DFT results

r2SCAN+rVV10 gives the HfTeS (0001) surface [P3m1] a γ_surf of 0.16 J/m².